Calculated properties

- monolayer CuGaP₂Se₆ in the CuInP₂S₆ structure, in a form with the mobile ion in the middle plane, moved towards the other metal, on the polar form's lattice: r²SCAN (remark: not checked against measurements) energy relative to the polar form 144.22 meV per 10-atom cell
- gaseous SnH2(thf), name: dihydrido(tetrahydrofuran)tin: G0W0@ωB97X-D3(BJ)//ωB97X-D3(BJ) (remark: not checked against measurements) binding energy of occupied level 14 (counted from the highest, with levels of like energy grouped) 20.8 eV, binding energy of occupied level 15 (counted from the highest, with levels of like energy grouped) 24.5 eV, binding energy of occupied level 16 (counted from the highest, with levels of like energy grouped) 25.6 eV, binding energy of occupied level 17 (counted from the highest, with levels of like energy grouped) 32.9 eV
- the reaction N2H4* → 2 NH2* on Ru(0001) precovered with 2.9 PF3 per nm², 1.02 nm² cell: harmonic transition-state theory on optB88-vdW//rev-vdW-DF2 (remark: the same calculation in rev-vdW-DF2 missed its lab check on clean surfaces' barriers) log10 of the forward rate constant in s⁻¹ (200 °C) 9.8, log10 of the forward rate constant in s⁻¹ (300 °C) 10.4, log10 of the forward rate constant in s⁻¹ (400 °C) 10.8, log10 of the backward rate constant in s⁻¹ (300 °C, per site at unit coverages) -3.8
- interstitial O in the near-interface region of the Al₂O₃/GaN(0001) system, 2.2 Å into the GaN from interface 1, the Ga face, (0001), of GaN against Al2O3, bonded to 4 Ga at charge +2, bonded to 3 Ga at charge -2, Fermi level at the VBM of GaN, against O2 molecules: r²SCAN (remark: one site in one model; includes a wider rearrangement of the stack; the defect moves or rebonds away from this site; not checked against measurements) formation energy (charge +2) -0.63 eV
- rutile SnO₂(110) bearing terminal and bridging OH at 4.7 and 4.7 nm⁻² respectively, surface O atom (bonded to Sn, and to Ti of the adsorbate; level with the adsorbate-free surface's top heavy atom) beside the adsorbed product of the step O-H* + TiCl4 → O-TiCl3* + HCl, surface concentration Γ = 0.78 nm⁻²: r2SCAN on r2SCAN+rVV10 geometries (remark: the product may have lower forms) Bader charge of O (ground state) -1.11 e, Bader charge of O (with the core hole, counting its charge) -0.70 e
- α-cristobalite SiO2(101) with 4.9 single silanols per nm², band of the scissor of CH2 bonded to two C (mixed with the bend of CH bonded to two C and Ir; C-C stretch of CH bonded to two C and Ir; 3 modes per cell) at the reacting site after the step O-H* + Ir(MeCp)(chd) → O-Ir(chd)* + MeCpH (chd = 1,3-cyclohexadiene), 1.6 nm² cell: rev-vdW-DF2 (remark: not checked against measurements; the product may have lower forms) infrared intensity (per cell, field normal to the surface) 2.1 km/mol
- glassy Al₂SiO₅, reaction Al-O + H2 → Al-H + H-O of one molecule with one Al-O bond, attack on the Al of an AlO5 unit at one 1.92 Å bond chosen for a low saddle point, leaving O shared by 3 Al at 124° and 127° to that bond: r2SCAN+rVV10 (remark: this method missed its lab check on reaction energies; a learned potential made the glass; the search is unsure in glasses with a metal) reaction energy (from the free gas and the empty glass, negative if favourable) 0.53 eV
- Si-N cleavage by aqueous HF/HCl in a Si(CH₃)(NH₂)₂-NHSiH₃ cluster representing SiCN, 3 more waters included explicitly, 1 mol dm⁻³ etchant with its components already associated, proceeds associatively: PBE0-D3(BJ)/SMD//B3LYP-D4 (remark: this method missed its lab check; in ωB97M-V/SMD it lies below a neighboring minimum, so is no barrier from that side) Gibbs energy of the second transition state relative to the separated reactants (2 H transfers, 25 °C) -56.0 kJ/mol, Gibbs energy of the third transition state relative to the separated reactants (H transfer, 25 °C) -55.0 kJ/mol